In₄AsP₂Te in Cmmm | HSE06 | density of states within about 0.2 eV of the Fermi level 0.240 states/eV per atom
rock-salt PbTe in Fm-3m, +3.6% uniaxial strain along [111], other dimensions held | PBEsol | lowest optical phonon at the zone centre (negative if imaginary) 21.31 cm⁻¹
BaSrPd₂Al₄ in Amm2 | r2SCAN | density of states within about 0.2 eV of the Fermi level 0.407 states/eV per atom
NbNiPt in C2/c, under biaxial strain of +3% in the (001) plane | PBEsol (remark: without LO-TO splitting) | highest zone-center phonon frequency 274 cm-1
half-Heusler LiMgBi in F-43m | GW (G₀W₀@PBE) | calculated band gap 1.19 eV; vs lab value: band gap = 0.4 eV (antifluorite type)
BeZn₂HgTe₄ in P4̄2m | DD-PBE0+SOC | calculated smallest direct gap 1.276 eV
Mg₃BN₃ (magnesium boron nitride) in P4/mmm | MS0 (remark: doubtful) | hole mass (harmonic mean over directions) 0.837 m_e
HfTi₂SiC₄ in P3m1 | PBEsol (remark: without LO-TO splitting) | highest zone-center phonon frequency 803 cm-1
SnPb₄S₂Te₃ in Cm | r2SCAN-L | formation energy -0.52 eV/atom
GaAl3Sb3As in Pmm2, -0.75% biaxial strain in the (100) plane | SevenNet-l3i5 (machine-learned potential) | energy relative to the unstrained cell 0.862 meV/atom | mean in-plane stress, positive in tension -0.647 GPa
Zr₄Pt₂CN in P3̄m1 | PBEsol | density of states within about 0.2 eV of the Fermi level 0.685 states/eV per atom | shear modulus (Hill average) 67.48 GPa | Young's modulus (Hill average) 180.9 GPa | elastic constant C11 246.7 GPa | elastic constant C12 129.8 GPa | elastic constant C13 163.8 GPa
VInF₃ in Pm3̄m | LDA (VWN) | net magnetic moment 0.00 μB/atom